{"formula": "α-cristobalite SiO2(101) with 4.9 single silanols per nm²", "case": "band of the antisymmetric N-C stretch of CH3 bonded to N (mixed with the rock of CH3 bonded to N; the 3rd highest in wavenumber of 3 such; one mode per cell) at the reacting site after the step Hf-O-H* + SiH(NMe2)3 → Hf-O-SiH(NMe2)2* + HNMe2 (earlier: HfCl4 binds at O-H and loses Cl as HCl, then H2O replaces the grafted group's Cl with OH, releasing HCl (three times)), 1.6 nm² cell", "xc": "PBEsol", "remark": "such values missed their lab check in r2SCAN+rVV10; the product may have lower forms", "harm. freq. [cm⁻¹]": 1035}